{"formula": "tetragonal MgF2", "case": "Mg self-interstitial", "xc": "r2SCAN with HSE06 band edges", "remark": "further charges may be stable", "(+2/0) transition level above the valence band [eV]": 8.18, "(+2/0) transition level below the conduction band [eV]": 1.29}